First-principles data

When a neutral N vacancy (site 1 of 4) in Y6ScAlN8 in P2/m (32-atom cell, from the pure elements) is calculated with r2SCAN, the defect formation energy is 3.20 eV.

When Rb3Mn2Br7 in I4/mmm is calculated with mTASK (remark: not the ground state), the calculated widest gap near the Fermi level is 3.291 eV and the calculated gap between filled and empty levels is 3.291 eV.

When the (001) surface of IrAsTe in P21/c (15.5 Å film) is calculated with LDA (remark: doubtful: it includes the strain energy of another functional's geometry), the surface energy is 1.12 J/m2.

When Mo substituting for S in β-GaS in P63/mmc (1 in 16) is calculated with r²SCAN+rVV10, the lattice constant a is 3.578 Å, the lattice constant c is 15.13 Å, the mean distance from the doped site to its 3 nearest neighbours is 2.687 Å and the change in volume per atom is -2.634 %.

When double perovskite Ca2ScSbO6 is calculated with MACE-MPA-0+D3(BJ) (machine-learned potential), the energy of formation is -2.99 eV/atom.

When Sc3NiAu2 in P-3m1 is calculated with PBEsol, the lowest optical phonon at the zone centre (negative if imaginary) is 20.86 cm⁻¹.

When a (010)-oriented surface of Ta3W2C5 in Immm (4.4 Å film) is calculated with r²SCAN+D3(BJ), the work function is 3.54 eV.

We ran HSE06 on a (100)-oriented surface of CdZn2O3 in I-4m2 (8.3 Å film) and found that its calculated smallest direct gap is 2.059 eV.